DFT results

According to r2SCAN+rVV10, ZrO$_{2}$ (polar orthorhombic Pca2₁) doped with Zn on 3.12% of the cation sublattice and charge-balanced by vacancies on 1.56% of O sites ((111)-oriented film at 0% biaxial strain, single Zr$_{31}$ZnO$_{63}$ special quasirandom structure) has a mass density of 5.962 g/cm3 and an effective phonon frequency of the polar modes of 301 cm⁻¹.

According to rev-vdW-DF2, substitutional Cl at a site 5.4 Å below the Cu(100) surface (remark: this method missed its lab check on pure metals) has a ΔE for host + HCl(g) → host with Cl replacing one Cu + ½ H$_{2}$(g) + Cu(s) of 2.09 eV.

At the r2SCAN+rVV10//rev-vdW-DF2 level, the elementary step CH$_{3}$C* → CH$_{3}$* + C* on Mo$_{3}$Si(110) with Si termination (remark: not checked against measurements) shows an energy change of the surface reaction, each species adsorbed on its own of 0.78 eV.

At the dielectric-dependent r2SCAN hybrid on r2SCAN geometries level, the screw-oriented perfect dislocation in cubic AlSb (aluminum antimonide) in F-43m (Burgers vector 1/2⟨110⟩, line along ⟨110⟩, core structure: shuffle set, in the middle of a six-membered ring, dipole array with cores 21 Å apart) (remark: not checked against measurements) shows a dislocation line energy (core + elastic) of 0.709 eV/Å.

According to HSE, an interstitial O2 molecule in amorphous In-Ga-Zn oxide (In:Ga:Zn = 3:1:1) (mean over sites beside voids, Fermi level at the conduction band minimum, against O2 gas) (remark: a learned potential made the glass; not checked against measurements, and a related check on crystals missed; without dispersion) has a defect formation energy E^f[X^q] for q = 0 of 0.96 eV, a defect formation energy E^f[X^q] for q = -1 of 0.64 eV and a defect formation energy E^f[X^q] for q = -2 of 0.58 eV.

At the rev-vdW-DF2 level, the reaction Co(iPr-dad)2* → Co(iPr-dad)* + iPr-dad* on Si-terminated CoSi2(111) precovered with 4.0 I per nm² (1.49 nm² cell, iPr-dad: 1,4-diisopropyl-1,4-diazabutadiene) (remark: this method missed its lab check on clean surfaces' barriers; the path may rise further; only an estimate, as no saddle converged) shows a forward barrier E$_{a}$,fwd, referenced to the adsorbed reactant of 1.76 eV and a transition-state energy relative to the gas-phase reactant of 0.45 eV.

At the ωB97M-V/SMD//B3LYP-D4 level, aqueous Si–N bond cleavage in Si(OH)$_{3}$-NH$_{2}$ (Si3N4 cluster model) by H2O with the assistance of HF (microsolvated by 3 extra waters, 1 mol/L etchant, associative route) (remark: this method missed its lab check; another path, with a much lower barrier, may be taken instead; ωB97M-V's Si-N barriers are far below those from measured etch rates) shows a gas-phase electronic component of the free-energy barrier at 25 °C of -46.2 kJ mol⁻¹, a solvation contribution to the Gibbs free energy of activation (implicit solvent, 25 °C) of -17.8 kJ mol⁻¹, a zero-point energy contribution to the Gibbs free energy of activation at 25 °C of 21.6 kJ mol⁻¹, a thermal enthalpy term in the activation free energy at 25 °C of -4.1 kJ mol⁻¹ and a ΔG‡ − ΔH‡ at 25 °C (entropic term, −TΔS‡) of 59.9 kJ mol⁻¹.

At the r2SCAN+rVV10 level, the band of the antisymmetric deformation of GeH3 bonded to Si (2 modes per cell) at the reacting site after the step GeH4(g) → GeH3* + H* (at the two atoms of one dimer (bare Si and bare Si)) on clean Si0.5Ge0.5(001)-2×1 (2.5 nm² surface cell) (remark: not checked against measurements; this method's intensities are noisy on Si and Ge, and weak ones by twofold or more; the product may have lower forms) shows an out-of-plane IR intensity per cell of 2.5 km/mol.

At the r²SCAN level, a Ga atom (bonded to 4 O; 3.92 Å from the defect) at an O vacancy holding one H (charge +1; as H on metal; the missing O was bonded to 2 In and 1 Zn; nearest metals Zn at 1.8 Å, In at 2.1 Å, In at 2.1 Å, Ga at 3.3 Å and Zn at 3.5 Å) in a-InGaZnO$_{4}$ obtained at a quenching rate of 3 K ps⁻¹ (remark: such values missed their lab check; a learned potential made the glass) shows a C_Q(⁷¹Ga) of -13.4 MHz and an asymmetry parameter η of the electric field gradient tensor of 0.78.

According to ωB97M-V//r2SCAN+rVV10, HexSH adsorbed on Si(100)-(2×1), with one Cl on each dimer atom (not dissociated, surface concentration 0.85E14 cm-2) (remark: not checked against measurements) has an adsorption energy E$_{ads}$ (negative = exothermic) of -0.51 eV.

According to transition-state theory on HSE06-D3(BJ)//r2SCAN+rVV10, the reaction [C4H7O2]* + MoCl5 → Cl* + [C4H7O2]MoCl4 at a full inhibitor layer of butanoic acid (bound by nPrCOOH + OH* → C4H7O2* + H2O; 3.4 per nm²), less one molecule per cell, on a-SiO$_{2}$ with an OH site density of 4.1 sites/nm² (at a gas pressure of 10 Pa, in a 1.45 nm² simulation cell) (remark: not checked against measurements; one patch of a glass that a learned potential made; the slab has a lower form; with estimated vibrations) has a log₁₀ of the net reaction rate per surface site (s⁻¹) at 250 °C, side reactions ignored of -9.0, a log₁₀ of the net reaction rate per surface site (s⁻¹) at 400 °C, side reactions ignored of -7.2 and a log₁₀ of the net reaction rate per surface site (s⁻¹) at 550 °C, side reactions ignored of -6.0.

According to HSE, the vacancy-vacancy pair ($\mathrm{V_{O}}$–$\mathrm{V_{O}}$) in cubic MgO (magnesium oxide) in Fm-3m (charge +1, spin 1/2, about D2h symmetry, nucleus: O with 6 Mg at 2.09 to 2.13 Å, 2.09 Å from the atom with the most spin, mean of 8 alike) has an isotropic part of the ¹⁷O hyperfine tensor of -9.17 MHz, a ¹⁷O anisotropic hfi parameter (A∥ − a)/2 of -2.23 MHz, a nuclear quadrupole coupling constant of ¹⁷O of -0.46 MHz, a η$_{Q}$ of 0.65, a spin density integrated over the atom's Voronoi cell of 0.014 electrons and an atomic s spin population ρ$_{s}$ (PAW sphere) of 0.001 electrons.

According to HSE, a vacancy of O next to a vacancy of O in β-Ga2O3 in C2/m (on the O site with 3 Ga neighbours at a mean 1.91 Å and the O site with 3 Ga neighbours at a mean 1.87 Å, net spin 1 μB at charge +1 and 0 μB at charge 0, in a metastable form at charge 0) (remark: one charge is never the lowest (negative U); the host also self-traps holes; from an extrapolated curve; such barriers missed their lab check, and real ones can be far lower) has a classical activation energy for hole capture at charge 0, from the CC diagram of 1.57 eV.

At the r2SCAN+rVV10 level, MoF$_{6}$ on the rutile SnO$_{2}$(110) facet, hydroxylated with 4.7 terminal and 4.7 bridging OH per nm² (not dissociated, surface concentration 0.78E14 cm-2) shows a Q$_{Bader}$(adsorbate), net of -0.28 e and an adsorption-induced change in vacuum level, ΔE$_{vac}$ of 0.77 eV.

At the scalar-relativistic ωB97M-V level, an isolated pair of neutral Ne and Zn atoms (lowest electronic state found, relative to the separate atoms) (remark: not checked against measurements) shows a pair interaction energy at an interatomic distance of 0.45 Å of 807.6 eV, a pair interaction energy at an interatomic distance of 0.5 Å of 590.9 eV, a pair interaction energy at an interatomic distance of 0.6 Å of 337.5 eV, a pair interaction energy at an interatomic distance of 0.7 Å of 205.6 eV, a pair interaction energy at an interatomic distance of 0.8 Å of 129.0 eV and a pair interaction energy at an interatomic distance of 0.9 Å of 79.25 eV.

At the r²SCAN level, tetragonal (P42/nmc) HfO2 with Sr on 6.25% of the cation sites and compensating vacancies on 3.12% of the O sites (clamped to the polar phase's (111) plane at -2% biaxial strain, in its own lowest orientation, one quasi-random Hf30Sr2O62 cell) (remark: not checked against measurements; the tetragonal cell is distorted, and is tetragonal only on average) shows a shortest pseudocubic lattice parameter of 5.094 Å, an intermediate-length cell edge in the pseudocubic setting of 5.100 Å and a longest pseudocubic lattice constant of 5.183 Å.

According to rev-vdW-DF2, TiCpCl adsorbed on Si-terminated TiSi(210) (axes b < c < a) (remark: this method missed its lab check) has an energy of formation from Ti(s), CH$_{4}$(g), HCl(g) and H$_{2}$(g) of 1.76 eV.

At the HSE06 on r2SCAN geometries level, an In atom (bonded to 6 O; to 5 O without the defect; 2.76 Å from the defect) at interstitial H (charge -1; as a hydroxyl; nearest metals In at 2.5 Å, In at 2.6 Å, In at 2.8 Å, In at 2.8 Å and Zn at 3.4 Å) in amorphous In-Ga-Zn oxide (In:Ga:Zn = 10:1:1) (remark: such values missed their lab check, which had only other elements; a learned potential made the glass; it may ionize in a larger cell; metals trap two of the electrons, and in HSE06 such forms are almost never as stable as charge +1; the sign means little, as η is near 1) shows a ¹¹⁵In quadrupolar coupling constant C_Q of 159 MHz.

At the rev-vdW-DF2//r2SCAN+rVV10 level, CO$_{2}$ on amorphous HfO$_{2}$ with 6.7 OH/nm² (not dissociated, surface concentration 0.84E14 cm-2) (remark: not checked against measurements; one small patch, and a learned potential made the glass; at best metastable, as a reacted form is lower in r2SCAN+rVV10) shows an adsorption energy E$_{ads}$ (negative = exothermic) of -0.37 eV.

According to binary-encounter-Bethe (BEB) theory on Hartree-Fock orbitals with an ωB97M-V threshold, gaseous CHFCl2 (name: dichlorofluoromethane) (remark: not checked against measurements) has a total electron ionization cross section at 12 eV of 0.0197 Å², a total electron ionization cross section at 15 eV of 0.708 Å², a total electron ionization cross section at 20 eV of 2.43 Å², a total electron ionization cross section at 30 eV of 5.22 Å², a total electron ionization cross section at 50 eV of 7.83 Å² and a total electron ionization cross section at 70 eV of 8.56 Å².

At the optB86b-vdW level, a 5-layer stack of MoS2 in AbA BcB AbA BaB CbC stacking (stacking written from the bottom layer up, anion sites capitalized) (remark: not checked against measurements) shows an in-plane lattice parameter a constrained to the monolayer value of 3.161 Å, a per-interface interlayer cohesive energy of 25.26 meV/Å², an electrostatic potential of the top vacuum region relative to the bottom one of 59.2 mV and an out-of-plane polarization P_2D (positive upward) of 0.524 pC/m.

According to r2SCAN-D4//rev-vdW-DF2, solid Ru(C5H5)(CO)2I (molecular crystal, space group P21/c, 4 formula units per primitive cell, an ordered model of a disordered crystal) (remark: the same calculation in rev-vdW-DF2 missed its lab check on differences between like compounds; melting and decomposition are ignored; this method overstates metal-organics' vapor pressures, on average over tenfold) has a log10 of the vapor pressure in Pa at 25 °C of 0.0, a log10 of the vapor pressure in Pa at 50 °C of 1.2, a log10 of the vapor pressure in Pa at 100 °C of 3.1, a log10 of the vapor pressure in Pa at 150 °C of 4.5 and a sublimation point at 1 Torr of 346 K.

At the PBE0-D3(BJ) level, the gas-phase reaction PtCp2 → PtCp + Cp shows a d$_{min}$(Pt-C) to the leaving ligand in the reactant of 2.103 Å, a maximum Pt–C bond distance to the dissociating ligand in the undissociated reactant of 2.766 Å, a total Wiberg-Mayer bond order to the dissociating ligand of 1.18, a total Bader charge of the departing ligand in the reactant complex of -0.14 e and a D$_{e}$ (frozen fragment geometries) of 401 kJ mol⁻¹.

At the PBE0-D3(BJ) level, the gas-phase reaction TePh2 → TePh + Ph (remark: not checked against measurements) shows a DH_298 (bond dissociation enthalpy) of 260.3 kJ mol⁻¹ and a ΔS$_{rxn}$ at 298 K and 1 bar of 173 J/(mol K).

According to r²SCAN, a Ga atom (neighbours O at 1.85, 1.87 and 1.89 Å; H at 1.56 Å; nearest metal In at 2.83 Å; 1.56 Å from the defect) at an O vacancy holding one H (charge -1; as H on metal; the missing O was bonded to 1 Ga and 3 Zn; nearest metals Ga at 1.7 Å, Zn at 2.0 Å, Zn at 2.5 Å, Zn at 2.6 Å and Zn at 3.3 Å) in a-InGaZnO (In:Ga:Zn = 1:1:4) (remark: such values missed their lab check; a learned potential made the glass; it may ionize in a larger cell; metals trap two of the electrons, and in HSE06 such forms are almost never as stable as charge +1; includes a lasting rearrangement of the glass) has a C_Q(⁷¹Ga) of -24.1 MHz and an asymmetry parameter η of the electric field gradient tensor of 0.40.

According to r2SCAN+rVV10, WF6 adsorbed on bare monoclinic ZrO2(-111) (coverage 0.75 per nm², intact) (remark: at best metastable, as a reacted form is lower in r2SCAN+rVV10) has an E$_{def}$(surface) of 1.22 eV, an adsorbate preparation energy of 3.21 eV, an interaction energy (E$_{int}$) of the distorted fragments, adsorbate and surface of -7.06 eV and a nonlocal correlation contribution to the adsorption energy (dispersion) of -0.47 eV.

At the vdW-DF2 level, the NH$_{3}$/NiSi(010) adsorption system, bare substrate, Pnma axes with b < a and b < c (not dissociated, surface concentration 0.89E14 cm-2) (remark: the thin slab distorts; the surface is metastable, as it has a lower form) shows a shortest interfacial N-Si bond, adsorbate N to substrate Si of 2.04 Å.

According to rev-vdW-DF2 on r2SCAN+rVV10 geometries, one H2O molecule in amorphous Al2SiO5 (at one cell's lowest site, centred 2.22 Å from the nearest atom of the undisturbed glass, closest contact H to O 1.71 Å) (remark: not checked against measurements; a learned potential made the glass; for the intact gas, which may also react with the glass) has a ΔE$_{sol}$ (free gas → dissolved state, negative if exothermic) of -1.10 eV.

According to r2SCAN+rVV10 with PBEsol's Born charges and ε∞, anatase TiO2 with 1 Bi for Ti and 1 interstitial H in 8 formula units (lowest arrangement found, stress-free, space group P1, the ideal anatase cell's axes a ≤ b, single domain at 0 K and fixed strain) (remark: this method missed its lab check; the cell is polar, so this may be a frozen ferroelectric's response) has a lowest principal value of the static dielectric constant κ of 27.3, a middle principal value of the diagonalised static permittivity tensor of 37.4 and a largest principal component of the total (electronic + ionic) static dielectric tensor of 54.9.

According to HISS + one-dimensional multiphonon theory with HSE06 coupling, a manganese-for-silicon substitution ($\mathrm{Mn_{Si}}$) in beta-silicon nitride (net magnetization 4 μB (q = -1), 5 μB (q = -2)) (remark: from an extrapolated curve; other routes probably dominate; such values missed their lab check badly, and real capture can be far faster) has a hole-capture cross section of the -2 charge state at room temperature, direct multiphonon process of 3e-24 cm².

At the transition-state theory on r2SCAN+rVV10 level, trichloro(cyclopentadienyl)hafnium adsorbed on a full inhibitor layer of bis(dimethylamino)dimethylsilane (bound by SiMe2(NMe2)2 → SiC4H12N* + C2H6N*; 1.3 per nm²) on clean W(110) (surface cell area 1.48 nm²) (remark: not checked against measurements; with estimated vibrations) shows a log10 of the molecular desorption rate constant in s⁻¹ at 150 °C of 12.3.

According to r2SCAN+rVV10 on r2SCAN geometries, copper interstitial in amorphous SiO$_{2}$ (averaged over the lowest-energy site in each cell) (remark: not checked against measurements; a learned potential made the glass) has an E(2+/+) - E$_{VBM}$ of 0.29 eV and an E(+/−) - E$_{VBM}$ of 4.29 eV.